Simulation summary

MN15-L run on MgCd5Se2Te4 (P3m1), neutral V(Cd) center (site 5 of 5), 36-atom supercell (remark: doubtful: the moment doesn't fit the electron count, so bands are partly filled on this k-mesh) finished: net spin magnetic moment per cell = 1.779 μB, maximum site-projected spin moment = 0.319 μB
DFT-HSE06 run on Li2O (P42/mnm), (001) surface, 10.7 Å film finished: theoretical smallest direct gap = 4.465 eV
MACE-MPA-0 (machine-learned potential) run on MnFe2Pt2Ni (P4/mmm), Al(Fe) center (site 3 of 3), substitution level 1/16 (remark: not the ground state) finished: ΔE_sub = -1.68 eV
DFT-PBEsol run on HfCrRuAl(110) slab (F-43m), d_slab = 11.0 Å finished: average nearest-neighbor distance ⟨dNN⟩ = 2.627 Å, vertical distance between the film's topmost and bottommost nuclei = 8.882 Å, separation of the closest pair of atoms = 2.549 Å